Simulation summary

## vacuum-separated Hf0.5Zr0.5O2 (111) slab containing 5 cation layers and constructed from the monoclinic structure (space group P21/c), alternating Hf and Zr planes, 3 H2O adsorbed per 49 Å² cell on each surface
r²SCAN on r²SCAN+rVV10 geometries results
remark: not checked against measurements
formation energy relative to monoclinic P21/c bulk and gas-phase H2O at 0 K: 10.7 meV per cation

## vacuum-separated HfO2 (110) slab containing 8 cation layers and constructed from the monoclinic structure (space group P21/c), with 5 adsorbed H2O per face in a 38 Å² surface unit cell
r²SCAN on r²SCAN+rVV10 geometries results
remark: not checked against measurements
formation energy relative to monoclinic P21/c bulk and gas-phase H2O at 0 K: -253.9 meV per cation